Compound	Space group	Method	CIELAB lightness L*	Color coordinate a*	b*	C*_ab
orthorhombic La₂Ni₃Si₅	Ibam	r2SCAN	75	1	1	1
rhombohedral SrLaRh	R3̄m	r2SCAN+rVV10	73	-3	-2	3